| Formula | Space group | Case | Method | Result |
|---|---|---|---|---|
| cubic BAs | F-43m | (110) surface, 10.2 Å film | DFT-r2SCAN | electron affinity 4.70 eV |
| SnPbGe₆S₃Se₅ | - | two-dimensional structure | DFT-PBEsol | electron effective mass 0.25 m_e |